Relaxed structures from a DFT study of C on Si's site near the interface of nitrided SiO2 on the polar faces of 4H-SiC

They can include metastable forms and reference structures, such as a clean host or a free molecule. Learned potentials proposed many of the starting structures, and made any amorphous part.

A periodic cell (C84H3N13O62Si121, charge +2), relaxed in r2SCAN:
283
Lattice="11.0972 0 0 -0.4268 11.089 0 -0.4669 -0.38 26.8402" pbc="T T T"
C 7.982 0.709 0.547
C 2.021 2.067 0.723
C 3.281 7.295 0.696
C 0.203 7.956 0.69
C 10.124 2.948 0.804
C 6.338 6.522 0.763
N 5 1.387 0.932
C 1.211 5.066 0.874
N 8.368 8.793 0.896
N 5.401 9.574 0.874
N 10.537 10.978 0.907
N 7.09 3.617 0.985
N 4.189 4.293 0.985
N 9.245 5.831 1.021
N 2.444 10.258 0.95
Si 7.099 10.017 1.249
Si 9.722 1.144 1.305
Si 6.677 1.91 1.348
Si 5.022 7.86 1.275
Si 1.989 8.558 1.327
Si 10.04 9.296 1.292
Si 1.571 0.333 1.357
Si 3.751 2.598 1.359
Si 0.759 3.34 1.425
Si 8.773 4.143 1.432
Si 5.837 4.786 1.44
Si 2.94 5.524 1.429
Si 8.044 7.083 1.407
Si 4.134 10.766 1.356
Si -0.163 6.257 1.468
C 9.676 1.142 3.219
C 4.987 7.78 3.204
C 1.987 8.504 3.234
C 10.118 9.246 3.218
C 7.123 10.037 3.192
C 1.571 0.388 3.256
C 6.703 1.866 3.252
C 3.706 2.602 3.266
C 0.74 3.344 3.301
C 8.826 4.096 3.311
C 5.85 4.836 3.316
C 2.876 5.572 3.306
C -0.125 6.295 3.329
C 7.975 7.064 3.291
C 4.136 10.742 3.252
Si 8.83 10.496 3.841
Si 6.27 0.148 3.872
Si 3.283 0.88 3.88
Si 0.29 1.616 3.875
Si 8.4 2.361 3.888
Si 5.418 3.098 3.899
Si 2.447 3.838 3.913
Si 10.541 4.569 3.924
Si 7.552 5.336 3.925
Si 4.576 6.072 3.907
Si 1.585 6.795 3.907
Si 9.685 7.545 3.906
Si 6.693 8.305 3.855
Si 3.705 9.015 3.855
Si 0.715 9.746 3.862
C 6.268 0.147 5.787
C 3.287 0.886 5.783
C 0.289 1.622 5.777
C 8.403 2.36 5.796
C 5.42 3.102 5.804
C 2.439 3.844 5.813
C 10.543 4.577 5.819
C 7.552 5.33 5.819
C 4.57 6.072 5.808
C 1.581 6.801 5.812
C 9.685 7.542 5.807
C 6.688 8.29 5.774
C 3.705 9.015 5.775
C 0.719 9.747 5.769
C 8.828 10.492 5.764
Si 1.576 0.386 6.354
Si 9.683 1.124 6.386
Si 6.696 1.868 6.409
Si 3.714 2.607 6.41
Si 0.729 3.343 6.404
Si 8.829 4.09 6.411
Si 5.843 4.833 6.421
Si 2.865 5.574 6.423
Si -0.129 6.309 6.416
Si 7.971 7.059 6.414
Si 4.988 7.795 6.41
Si 2.001 8.528 6.404
Si 10.11 9.268 6.393
Si 7.118 10.005 6.396
Si 4.133 10.74 6.396
C 1.579 0.39 8.237
C 9.688 1.124 8.297
C 6.697 1.873 8.312
C 3.712 2.608 8.322
C 0.73 3.342 8.314
C 8.828 4.093 8.305
C 5.837 4.831 8.323
C 2.86 5.575 8.326
C -0.131 6.308 8.316
C 7.973 7.059 8.321
C 4.982 7.793 8.312
C 1.996 8.535 8.322
C 10.113 9.271 8.306
C 7.113 10.003 8.303
C 4.126 10.744 8.317
Si -0.103 -0.095 8.87
Si 7.974 0.633 8.914
Si 4.994 1.377 8.939
Si 2.006 2.085 8.874
Si 10.104 2.859 8.895
Si 7.123 3.603 8.932
Si 1.155 5.079 8.925
Si 9.256 5.819 8.931
Si 6.26 6.562 8.941
Si 3.279 7.307 8.948
Si 0.288 8.032 8.937
Si 8.404 8.789 8.934
Si 5.402 9.509 8.944
Si 2.408 10.268 8.9
Si 4.133 4.336 8.951
C 0.108 -0.034 10.834
C 8.007 0.63 10.812
C 5.008 1.38 10.847
C 1.958 1.877 10.841
C 10.106 2.86 10.789
C 7.133 3.607 10.836
C 1.159 5.042 10.835
C 9.26 5.817 10.839
C 6.257 6.566 10.845
C 0.276 8.016 10.845
C 8.431 8.825 10.84
C 4.11 4.312 10.868
C 3.25 7.339 10.857
C 5.357 9.521 10.857
C 2.244 10.417 10.889
C 1.576 0.392 11.048
Si 0.721 3.292 11.34
Si 9.732 1.131 11.368
Si 6.721 1.882 11.447
Si 8.844 4.089 11.435
Si 7.984 7.074 11.44
Si 3.699 2.548 11.484
Si 5.851 4.828 11.479
Si 2.852 5.587 11.467
Si -0.134 6.294 11.468
Si 4.966 7.78 11.499
Si 1.931 8.561 11.502
Si 10.173 9.303 11.48
Si 7.097 10.012 11.456
Si 4.079 10.785 11.493
C 0.736 3.189 13.216
C 9.689 1.089 13.261
C 6.716 1.883 13.316
C 7.989 7.067 13.306
C 7.092 10 13.344
C 3.723 2.588 13.412
C 8.889 4.058 13.367
C 5.902 4.836 13.39
C 2.855 5.56 13.371
C -0.128 6.308 13.392
C 4.962 7.739 13.423
C 1.96 8.493 13.387
C 10.132 9.315 13.396
C 4.117 10.731 13.391
Si 0.334 1.442 13.594
C 1.618 0.345 13.899
Si 8.433 2.343 13.925
Si 2.433 3.841 13.851
Si 10.604 4.571 13.871
Si 7.635 5.35 13.937
Si 8.784 10.493 13.944
Si 6.263 0.163 13.973
Si 5.477 3.131 14.021
Si 9.656 7.604 13.969
Si 6.684 8.267 13.987
Si 3.673 8.989 13.96
Si 3.341 0.88 14.142
Si 4.575 5.989 14.059
Si 1.572 6.739 14.095
Si 0.723 9.694 14.185
C 0.852 3.733 14.828
O 7.936 5.443 15.543
H 6.704 8.262 15.467
O 8.496 2.159 15.55
H 0.643 2.956 15.566
O 3.475 8.917 15.578
O 8.597 10.715 15.571
N 6.365 0.424 15.705
O 3.731 1.005 15.731
O 4.532 5.662 15.683
N 9.5 7.752 15.677
N 5.455 3.125 15.767
N 1.637 6.735 15.863
N 0.741 9.33 15.898
Si 7.99 0.737 16.215
Si 2.15 8.364 16.347
Si 5.159 1.495 16.359
Si 8.987 6.292 16.447
O 10.361 5.389 16.644
Si 5.027 4.508 16.754
Si -0.63 8.717 16.761
Si 0.612 6.185 17.195
O 6.123 5.203 17.718
O 0.002 7.593 17.75
O 7.978 0.87 17.784
O 3.92 3.912 17.813
O 8.252 6.739 17.774
O 2.628 8.282 17.856
O 9.745 9.636 17.869
O 5.036 1.569 17.967
O 1.15 5.585 18.616
Si 6.888 6.36 18.555
O 5.99 7.699 18.681
O 0.307 0.606 18.803
Si 4.027 2.589 18.776
O 2.571 1.912 18.907
Si 10.023 10.45 19.245
Si 7.642 0.394 19.298
O 2.079 10.349 19.307
O 6.047 10.351 19.313
Si 2.494 8.791 19.379
Si 1.758 0.682 19.535
O 9.024 -0.229 19.812
Si 5.563 8.847 19.751
O 7.435 5.811 19.957
Si 0.686 6.325 20.046
O 3.974 8.762 20.009
O 7.412 1.745 20.141
O 10.145 6.193 20.123
O 1.446 7.781 20.102
O 4.597 2.852 20.246
O -0.361 9.787 20.573
Si 8.807 5.514 20.777
O 8.925 3.889 20.876
O 1.476 0.82 21.136
O 6.272 8.454 21.137
Si 7.913 2.712 21.359
O 1.194 5.606 21.408
Si 5.118 2.634 21.765
Si 0.233 10.668 21.831
O 6.542 3.393 21.913
O 5.421 1.083 22.149
O 8.575 6.142 22.235
O 7.619 10.425 22.173
O 8.641 1.84 22.514
Si 6.621 9.209 22.509
O 10.549 0.085 22.752
O 3.98 3.133 22.778
O 1.267 9.898 22.811
Si 8.991 0.336 23.008
Si 1.295 5.77 23.012
O 5.307 9.811 23.224
O 2.354 6.914 23.444
Si 5.277 0.236 23.524
Si 7.726 6.612 23.507
O 7.331 8.164 23.471
O 1.823 4.371 23.594
O 6.394 5.704 23.676
O -0.099 6.136 23.736
O 3.721 0.22 23.883
Si 3.185 3.666 24.068
Si 2.038 10.353 24.171
O 8.651 0.022 24.579
O 4.589 7.319 24.719
O 6.15 0.858 24.764
O 4.201 4.682 24.812
Si 5.298 5.863 24.841
O 8.632 6.536 24.824
Si 2.989 7.519 24.793
O 2.566 9.052 24.948
O 1.504 0.129 25.137
O 2.658 2.529 25.094
Si 10.125 6.057 25.095
O -0.056 2.162 25.215
O 8.264 2.377 25.355
Si 7.607 0.869 25.501
O 9.985 4.477 25.473
Si 1.421 1.653 25.681
Si 9.732 2.918 25.818
O 2.516 6.697 26.125
O -0.29 7.15 26.126
O 6.14 5.865 26.219
H 0.788 4.694 26.624

A periodic cell (C84H3N13O62Si121, charge -2), relaxed in r2SCAN:
283
Lattice="11.0972 0 0 -0.4268 11.089 0 -0.4669 -0.38 26.8402" pbc="T T T"
C 7.982 0.709 0.535
C 2.022 2.066 0.712
C 3.284 7.295 0.693
C 0.205 7.956 0.686
C 10.126 2.946 0.795
C 6.336 6.524 0.757
N 5 1.385 0.913
C 1.212 5.067 0.857
N 8.371 8.79 0.878
N 5.403 9.571 0.858
N 2.446 10.257 0.93
N 10.54 10.976 0.885
N 7.09 3.617 0.965
N 4.191 4.293 0.963
N 9.246 5.832 1
Si 9.725 1.138 1.311
Si 5.025 7.86 1.29
Si 1.993 8.559 1.333
Si 10.039 9.297 1.298
Si 7.102 10.012 1.258
Si 1.571 0.33 1.359
Si 6.677 1.909 1.35
Si 3.754 2.598 1.364
Si 0.762 3.341 1.428
Si 8.772 4.143 1.436
Si 5.837 4.786 1.438
Si 2.942 5.521 1.429
Si 8.043 7.084 1.408
Si 4.137 10.764 1.362
Si -0.162 6.257 1.468
C 1.574 0.385 3.238
C 9.678 1.14 3.207
C 6.707 1.863 3.234
C 4.99 7.78 3.2
C 1.991 8.503 3.221
C 10.12 9.245 3.203
C 7.125 10.035 3.181
C 4.14 10.739 3.24
C 3.711 2.601 3.251
C 0.743 3.343 3.287
C 8.826 4.097 3.296
C 5.851 4.838 3.299
C 2.879 5.571 3.29
C -0.122 6.295 3.312
C 7.974 7.064 3.276
Si 8.833 10.494 3.845
Si 6.275 0.147 3.878
Si 3.288 0.877 3.886
Si 0.295 1.613 3.879
Si 8.402 2.361 3.89
Si 5.427 3.096 3.902
Si 2.451 3.836 3.913
Si 10.543 4.569 3.924
Si 7.553 5.335 3.929
Si 4.579 6.071 3.91
Si 1.588 6.793 3.909
Si 9.686 7.542 3.908
Si 6.696 8.306 3.865
Si 3.707 9.014 3.866
Si 0.718 9.743 3.869
C 8.836 10.485 5.748
C 6.28 0.145 5.772
C 3.293 0.881 5.768
C 0.3 1.613 5.758
C 8.41 2.358 5.776
C 5.437 3.102 5.782
C 2.449 3.84 5.793
C 10.547 4.576 5.796
C 7.555 5.331 5.806
C 4.579 6.07 5.795
C 1.587 6.793 5.791
C 9.685 7.538 5.786
C 6.694 8.289 5.77
C 3.709 9.012 5.769
C 0.725 9.74 5.753
Si 1.583 0.376 6.375
Si 9.693 1.12 6.39
Si 6.706 1.865 6.423
Si 3.731 2.601 6.41
Si 0.733 3.336 6.405
Si 8.833 4.088 6.412
Si 5.849 4.829 6.431
Si 2.873 5.569 6.423
Si -0.128 6.31 6.417
Si 7.978 7.057 6.426
Si 4.991 7.794 6.425
Si 2 8.52 6.42
Si 10.121 9.26 6.407
Si 7.128 10.007 6.412
Si 4.141 10.743 6.412
C 1.583 0.369 8.228
C 9.692 1.115 8.259
C 6.707 1.867 8.313
C 3.735 2.606 8.282
C 0.732 3.339 8.275
C 8.824 4.096 8.282
C 5.84 4.829 8.319
C 2.872 5.572 8.3
C -0.133 6.311 8.292
C 7.978 7.058 8.318
C 4.985 7.792 8.314
C 1.995 8.52 8.305
C 10.12 9.262 8.29
C 7.122 10.004 8.305
C 4.137 10.743 8.298
Si -0.104 -0.098 8.917
Si 8 0.636 8.944
Si 2.031 2.07 8.87
Si 10.096 2.842 8.868
Si 7.128 3.598 8.943
Si 1.16 5.086 8.9
Si 9.265 5.813 8.938
Si 2.419 10.252 8.941
Si 4.993 1.372 8.951
Si 4.129 4.324 8.96
Si 6.264 6.56 8.954
Si 3.274 7.302 8.967
Si 0.291 8.031 8.953
Si 8.418 8.793 8.951
Si 5.403 9.516 8.962
C 1.993 1.869 10.74
C 10.089 2.84 10.717
C 0.097 -0.038 10.821
C 8.035 0.639 10.838
C 7.135 3.604 10.835
C 1.164 5.062 10.76
C 9.267 5.81 10.836
C 6.262 6.562 10.849
C 8.437 8.822 10.846
C 4.995 1.374 10.853
C 4.106 4.305 10.869
C 3.249 7.321 10.873
C 0.278 8.019 10.862
C 5.367 9.521 10.866
C 2.265 10.389 10.855
C 1.585 0.385 11.051
Si 0.747 3.251 11.177
Si 8.869 4.067 11.443
Si 7.997 7.072 11.447
Si 9.799 1.137 11.458
Si 6.715 1.873 11.456
Si 3.646 2.537 11.508
Si 5.844 4.818 11.482
Si 2.826 5.555 11.497
Si -0.117 6.271 11.49
Si 4.963 7.78 11.505
Si 1.945 8.585 11.519
Si 10.183 9.341 11.503
Si 7.113 10.024 11.47
Si 4.051 10.768 11.511
C 0.748 3.286 12.902
C 9.753 1.179 13.349
C 6.694 1.889 13.326
C 8 7.067 13.314
C 3.676 2.596 13.434
C 8.904 4.058 13.359
C 5.896 4.836 13.392
C 2.821 5.517 13.43
C -0.13 6.255 13.434
C 4.962 7.738 13.427
C 1.946 8.517 13.416
C 10.137 9.322 13.422
C 7.114 10.023 13.36
C 4.105 10.737 13.42
Si 8.433 2.358 13.923
Si 2.208 3.746 13.915
Si -0.36 4.382 13.898
Si 7.656 5.332 13.92
Si 8.833 10.563 13.949
Si 6.251 0.169 13.968
C 1.557 0.446 14.048
Si 0.401 1.814 14.003
Si 5.42 3.126 13.996
Si 4.546 5.975 14.049
Si 9.689 7.592 13.965
Si 6.696 8.277 13.977
Si 3.665 8.995 13.96
Si 1.556 6.737 14.085
Si 3.276 0.887 14.172
Si 0.723 9.808 14.194
C 0.721 3.399 15.22
O 7.916 5.44 15.548
H 6.711 8.264 15.461
O 8.439 2.2 15.573
O 3.487 8.88 15.594
O 8.608 10.731 15.599
N 6.373 0.419 15.721
O 4.557 5.692 15.701
N 9.511 7.735 15.693
O 3.754 1.006 15.77
N 5.454 3.133 15.769
N 1.618 6.72 15.885
N 0.742 9.321 15.932
Si 7.994 0.758 16.193
Si 5.175 1.502 16.343
H 0.71 3.425 16.309
Si 2.138 8.353 16.329
Si 8.97 6.287 16.435
Si 5.019 4.505 16.724
O 10.314 5.391 16.75
Si -0.617 8.698 16.759
Si 0.592 6.182 17.189
O 7.994 0.876 17.783
O 3.91 3.925 17.814
O 6.098 5.178 17.752
O 8.216 6.755 17.765
O 0.005 7.591 17.795
O 2.635 8.276 17.857
O 9.735 9.61 17.887
O 5.066 1.585 17.976
Si 6.867 6.354 18.531
O 1.151 5.583 18.629
Si 4.034 2.594 18.742
O 5.958 7.689 18.693
O 0.292 0.612 18.813
O 2.578 1.913 18.915
Si 10.01 10.445 19.228
Si 7.645 0.397 19.269
O 2.064 10.35 19.319
O 6.051 10.35 19.322
Si 2.487 8.791 19.357
Si 1.753 0.687 19.516
Si 5.548 8.851 19.739
O 9.021 -0.218 19.824
O 7.419 5.827 19.955
Si 0.678 6.344 20.018
O 3.962 8.787 20.021
O 7.402 1.739 20.14
O 10.133 6.212 20.133
O 1.453 7.791 20.124
O 4.584 2.858 20.237
O -0.376 9.791 20.576
Si 8.792 5.526 20.755
O 8.912 3.897 20.867
O 1.466 0.832 21.126
O 6.254 8.458 21.136
Si 7.905 2.713 21.341
O 1.172 5.616 21.395
Si 5.11 2.631 21.74
Si 0.226 10.678 21.813
O 6.536 3.389 21.909
O 5.418 1.082 22.137
O 8.565 6.137 22.227
O 7.621 10.421 22.175
O 8.638 1.844 22.5
Si 6.616 9.21 22.501
O 10.547 0.092 22.751
O 3.978 3.126 22.768
O 1.263 9.911 22.798
Si 8.988 0.342 23.002
Si 1.275 5.778 22.993
O 5.311 9.818 23.226
O 2.324 6.926 23.433
Si 5.282 0.246 23.517
Si 7.72 6.607 23.498
O 7.323 8.16 23.461
O 1.821 4.379 23.566
O 6.389 5.7 23.664
O -0.115 6.129 23.728
O 3.724 0.228 23.869
Si 3.176 3.667 24.05
Si 2.036 10.365 24.155
O 8.645 0.024 24.57
O 6.156 0.87 24.749
O 4.577 7.321 24.652
O 4.192 4.686 24.786
Si 5.287 5.871 24.826
O 8.626 6.535 24.813
Si 2.98 7.525 24.778
O 2.57 9.062 24.92
O 1.501 0.139 25.113
O 2.644 2.531 25.068
Si 10.119 6.054 25.099
O -0.058 2.164 25.202
O 8.268 2.374 25.338
O 9.976 4.469 25.449
Si 7.608 0.869 25.512
Si 1.416 1.656 25.687
Si 9.731 2.914 25.825
O 2.532 6.705 26.109
O -0.291 7.153 26.109
O 6.119 5.893 26.199
H 0.792 4.695 26.608

A periodic cell (C84H3N13O62Si121, charge +1, net moment 1 μB), relaxed in r2SCAN:
283
Lattice="11.0972 0 0 -0.4268 11.089 0 -0.4669 -0.38 26.8402" pbc="T T T"
C 7.991 0.708 0.551
C 2.034 2.067 0.713
C 3.293 7.296 0.696
C 0.214 7.956 0.688
C 10.135 2.946 0.799
C 6.348 6.521 0.756
N 5.014 1.385 0.931
C 1.222 5.067 0.867
N 8.381 8.795 0.895
N 5.414 9.574 0.873
N 2.458 10.258 0.947
N 10.551 10.979 0.902
N 7.102 3.613 0.978
N 4.2 4.293 0.976
N 9.257 5.831 1.014
Si 9.735 1.143 1.308
Si 5.035 7.86 1.278
Si 2.001 8.559 1.331
Si 10.053 9.297 1.296
Si 7.111 10.016 1.257
Si 1.585 0.333 1.358
Si 6.689 1.908 1.354
Si 3.765 2.597 1.359
Si 0.771 3.34 1.421
Si 8.784 4.141 1.431
Si 5.85 4.785 1.435
Si 2.951 5.524 1.425
Si 8.056 7.084 1.404
Si 4.147 10.766 1.361
Si -0.151 6.259 1.466
C 9.692 1.14 3.218
C 5.001 7.782 3.202
C 2 8.507 3.234
C 10.133 9.249 3.216
C 7.136 10.037 3.195
C 1.586 0.388 3.253
C 6.72 1.862 3.251
C 3.723 2.601 3.26
C 0.753 3.343 3.293
C 8.838 4.094 3.303
C 5.865 4.838 3.304
C 2.89 5.575 3.297
C -0.111 6.299 3.321
C 7.988 7.066 3.284
C 4.15 10.741 3.254
Si 8.846 10.496 3.849
Si 6.282 0.147 3.883
Si 3.297 0.879 3.886
Si 0.307 1.614 3.879
Si 8.418 2.358 3.893
Si 5.439 3.099 3.894
Si 2.462 3.84 3.906
Si 10.554 4.572 3.916
Si 7.566 5.337 3.92
Si 4.592 6.072 3.902
Si 1.599 6.798 3.907
Si 9.698 7.55 3.906
Si 6.707 8.306 3.86
Si 3.717 9.015 3.864
Si 0.729 9.748 3.872
C 6.278 0.144 5.796
C 3.301 0.885 5.786
C 0.309 1.619 5.777
C 8.428 2.353 5.798
C 5.452 3.104 5.785
C 2.458 3.847 5.793
C 10.554 4.584 5.797
C 7.57 5.334 5.806
C 4.59 6.073 5.795
C 1.596 6.805 5.806
C 9.698 7.553 5.801
C 6.703 8.291 5.776
C 3.717 9.013 5.782
C 0.735 9.749 5.78
C 8.844 10.488 5.766
Si 1.592 0.386 6.38
Si 9.709 1.111 6.403
Si 6.72 1.866 6.416
Si 3.747 2.615 6.389
Si 0.741 3.353 6.387
Si 8.844 4.092 6.404
Si 5.865 4.835 6.415
Si 2.886 5.576 6.408
Si -0.121 6.316 6.405
Si 7.989 7.06 6.416
Si 5.003 7.793 6.414
Si 2.014 8.528 6.425
Si 10.128 9.273 6.417
Si 7.134 10.006 6.408
Si 4.138 10.736 6.418
C 1.6 0.396 8.269
C 9.722 1.098 8.307
C 6.724 1.864 8.314
C 3.764 2.623 8.265
C 0.737 3.36 8.266
C 8.839 4.094 8.283
C 5.865 4.834 8.309
C 2.887 5.579 8.295
C -0.127 6.319 8.289
C 7.994 7.057 8.318
C 4.999 7.788 8.313
C 2.006 8.534 8.344
C 10.137 9.28 8.332
C 7.131 10.002 8.311
C 4.124 10.734 8.342
Si 2.053 2.12 8.824
Si 8.009 0.63 8.94
Si 5.01 1.377 8.933
Si 10.107 2.844 8.863
Si 7.142 3.599 8.934
Si 4.16 4.345 8.935
Si 1.172 5.11 8.88
Si 9.276 5.81 8.932
Si 6.283 6.559 8.942
Si 8.421 8.786 8.941
Si 5.418 9.504 8.948
Si -0.051 -0.097 8.964
Si 3.295 7.297 8.952
Si 0.294 8.022 8.955
Si 2.392 10.27 8.976
C 2.115 2.272 10.635
C 10.102 2.831 10.716
C 1.17 5.134 10.75
C 8.046 0.623 10.841
C 5.009 1.368 10.83
C 7.147 3.596 10.833
C 4.166 4.357 10.849
C 9.276 5.796 10.842
C 6.285 6.56 10.844
C 8.425 8.801 10.841
C 3.28 7.302 10.866
C 0.273 8.009 10.873
C 5.38 9.502 10.851
C 0.13 -0.075 10.956
C 2.246 10.357 10.967
Si 0.733 3.364 11.136
Si 6.729 1.867 11.446
Si 3.737 2.615 11.448
Si 8.871 4.055 11.445
Si 8 7.049 11.448
Si 9.776 1.141 11.474
Si 5.883 4.83 11.485
Si 2.849 5.55 11.496
Si -0.125 6.265 11.506
Si 4.992 7.76 11.503
Si 1.957 8.47 11.519
Si 10.129 9.252 11.514
Si 7.111 10.007 11.466
Si 4.104 10.752 11.481
C 1.504 -0.006 11.646
C 0.743 3.312 12.857
C 1.591 0.327 13.214
C 6.689 1.867 13.312
C 3.69 2.588 13.339
C 7.999 7.042 13.311
C 7.105 9.994 13.349
C 4.146 10.687 13.345
C 9.727 1.149 13.355
C 8.907 4.029 13.366
C 5.91 4.816 13.401
C 2.831 5.481 13.434
C 4.971 7.708 13.424
C 1.972 8.449 13.383
C 10.1 9.286 13.403
C -0.122 6.226 13.463
Si 0.368 1.79 13.814
Si 3.332 0.852 13.914
Si 8.403 2.343 13.944
Si 2.226 3.701 13.878
Si -0.367 4.34 13.911
Si 7.668 5.313 13.939
Si 3.692 8.963 13.94
Si 6.253 0.147 13.952
Si 5.422 3.109 13.992
Si 9.671 7.552 13.981
Si 6.7 8.248 13.987
Si 8.789 10.536 13.97
Si 4.558 5.945 14.068
Si 1.575 6.699 14.109
Si 0.709 9.677 14.055
C 0.776 3.205 15.173
O 7.967 5.438 15.549
H 6.712 8.245 15.467
O 3.566 0.939 15.555
O 8.362 2.176 15.579
O 3.49 8.944 15.558
O 8.514 10.728 15.595
N 6.256 0.397 15.689
N 5.326 3.079 15.747
O 4.552 5.669 15.705
N 9.502 7.769 15.684
N 0.736 9.438 15.8
N 1.645 6.8 15.877
Si 7.877 0.744 16.214
Si 4.978 1.435 16.27
H 0.77 3.143 16.261
Si 2.138 8.447 16.308
Si 8.994 6.307 16.453
Si 5.002 4.479 16.746
O 10.378 5.439 16.698
Si -0.626 8.782 16.705
Si 0.621 6.258 17.197
O 6.127 5.154 17.71
O 0.039 7.693 17.719
O 7.868 0.858 17.788
O 3.907 3.921 17.842
O 8.225 6.755 17.767
O 2.58 8.467 17.833
O 9.766 9.7 17.825
O 4.806 1.473 17.88
Si 6.871 6.331 18.539
O 1.168 5.663 18.618
O 5.951 7.657 18.702
O 0.268 0.65 18.842
Si 3.966 2.575 18.762
O 2.474 2.015 19.003
Si 10.003 10.465 19.231
Si 7.601 0.367 19.299
O 6.005 10.326 19.34
Si 2.458 8.87 19.384
O 2.074 10.44 19.412
Si 1.7 0.75 19.604
O 8.985 -0.273 19.786
Si 5.526 8.818 19.759
O 7.434 5.79 19.943
Si 0.68 6.376 20.041
O 3.936 8.756 20.007
O 10.14 6.205 20.114
O 1.415 7.843 20.094
O 7.412 1.721 20.153
O 4.643 2.77 20.205
O -0.387 9.801 20.567
Si 8.806 5.509 20.761
O 8.93 3.881 20.875
O 1.383 0.867 21.2
O 6.217 8.431 21.158
Si 7.919 2.7 21.355
O 1.196 5.654 21.398
Si 5.127 2.604 21.739
Si 0.194 10.659 21.847
O 6.544 3.378 21.906
O 5.438 1.065 22.161
O 8.578 6.137 22.222
O 7.574 10.425 22.159
O 8.652 1.827 22.509
Si 6.595 9.198 22.515
O 3.974 3.12 22.733
O 10.507 0.009 22.794
O 1.258 9.894 22.802
Si 8.955 0.314 23.01
Si 1.298 5.782 23.003
O 5.302 9.801 23.267
O 2.355 6.921 23.445
Si 5.274 0.233 23.541
Si 7.734 6.61 23.496
O 7.342 8.163 23.46
O 1.831 4.372 23.555
O 6.403 5.702 23.666
O -0.094 6.133 23.735
O 3.711 0.224 23.867
Si 3.188 3.658 24.03
Si 2.033 10.352 24.16
O 8.604 -0.001 24.576
O 4.596 7.314 24.702
O 6.129 0.869 24.786
O 4.207 4.672 24.774
Si 5.302 5.856 24.828
O 8.638 6.534 24.814
Si 2.999 7.523 24.79
O 2.576 9.057 24.937
O 1.503 0.127 25.129
O 2.656 2.528 25.063
Si 10.129 6.053 25.095
O -0.051 2.159 25.207
O 8.271 2.365 25.35
Si 7.594 0.867 25.514
O 9.987 4.471 25.465
Si 1.428 1.652 25.673
Si 9.736 2.912 25.816
O 2.531 6.702 26.122
O -0.284 7.149 26.122
O 6.136 5.857 26.209
H 0.798 4.695 26.617
